## ordered Y3CTe0.5Se1.5 (C2/m)
DFT-r2SCAN results
D(EF) with spin-orbit interaction: 0.36 per eV per atom

## Y6BiSb5 (C2/m)
r2SCAN+rVV10 results
D(EF) with spin-orbit interaction: 0.13 per eV per atom

## Zr6AuZn5 (Immm)
DFT-r2SCAN results
D(EF) with spin-orbit interaction: 0.63 per eV per atom

## nickel platinum germanide (Ni5Pt6Ge) (Immm)
DFT-r2SCAN results
D(EF) with spin-orbit interaction: 0.93 per eV per atom

## MoCr4Pt intermetallic (F-43m)
DFT-r2SCAN results
D(EF) with spin-orbit interaction: 0.93 per eV per atom

## Co3Sn2 intermetallic (R-3m)
DFT-r2SCAN results
D(EF) with spin-orbit interaction: 0.46 per eV per atom

## YPt2Sn2 intermetallic (P4/nmm)
DFT-r2SCAN results
D(EF) with spin-orbit interaction: 0.48 per eV per atom

## hafnium titanium cobalt arsenide (HfTi2Co4As4) (Pm)
DFT-r2SCAN results
D(EF) with spin-orbit interaction: 0.42 per eV per atom

## CrPt5 intermetallic (Cmmm)
DFT-r2SCAN results
D(EF) with spin-orbit interaction: 1.20 per eV per atom
cohesive energy per atom with spin-orbit coupling (SOC): 5.10 eV/atom

## La6Rh3Sn intermetallic (P21/m)
DFT-r2SCAN results
D(EF) with spin-orbit interaction: 0.74 per eV per atom

## Hf2Ta4Ge3C3 (C2/c)
DFT-r2SCAN results
D(EF) with spin-orbit interaction: 0.44 per eV per atom

## FePt2Ag (R-3m)
DFT-r2SCAN results
D(EF) with spin-orbit interaction: 0.58 per eV per atom

## scandium hafnium telluride (Sc2HfTe4) (C2/m)
r2SCAN+rVV10 results
D(EF) with spin-orbit interaction: 0.23 per eV per atom

## TbCuPb (P63mc)
DFT-r2SCAN results
D(EF) with spin-orbit interaction: 0.12 per eV per atom

## HfCo6Zn6 intermetallic (Immm)
DFT-r2SCAN results
D(EF) with spin-orbit interaction: 0.43 per eV per atom
cohesive energy per atom with spin-orbit coupling (SOC): 3.38 eV/atom

## YPt3Si2 (C2/m)
DFT-r2SCAN results
D(EF) with spin-orbit interaction: 0.46 per eV per atom
cohesive energy per atom with spin-orbit coupling (SOC): 5.89 eV/atom